Simulation summary

Ni4V2Ge5 (#72) was studied in HSE06, where its calculated E_gap equals 0.0 eV.
CsKTl2Se4 (#97) (33% unlike-species pairs, I422 ordering) was studied in r2SCANh, where its calculated E_gap equals 2.0 eV.
In the lab, CrSi2 (P6222) shows a band gap of 0.3 eV (approximate value). Within LC-ωPBE, C40 CrSi2 is found to have a calculated E_gap of 5.9 eV.
C5H6N2O4 (#2) (under biaxial strain of +2% in the (010) plane) was studied in DD-RSH-CAM, where its calculated E_gap equals 7.7 eV.